Simulation summary

crystal & symmetry & theory & remark & formation energy [eV per atom] \\
\hline
Hg$_7$Sn & Fm-3m & rVV10 & - & 0.04 \\
La3Y3Bi3TeSe2 & Cm & PET-MAD-S 1.6 (machine-learned potential) & - & -1.61 \\
Ag$_6$BiSb & Pmm2 & WC & doubtful: it includes the strain energy of another functional's geometry & 0.05 \\
NbMo & C2/m & HSE06 & doubtful: it includes the strain energy of another functional's geometry & -0.12 \\
LaPdAs$_2$ & R-3m & LDA & doubtful: it includes the strain energy of another functional's geometry & -0.85 \\
Na$_2$HOCl & P4mm & rVV10 & - & -1.66 \\
ordered MgS$_{0.25}$Se$_{0.5}$Te$_{0.25}$ & P-4m2 & PET-OMAD-S (machine-learned potential) & - & -1.15 \\
Ca2Sb2O7 & C2/m & r2SCAN+D3(BJ) & - & -2.22 \\